Simulation summary

We ran GLLB-SC on Ga3AlAs4 (P3m1) and found that its calculated band gap is 1.2 eV. Experiment gives Ga0.75Al0.25As (alloy, F-43m) a band gap of 1.81 eV (film, 300 K, direct, reflectivity).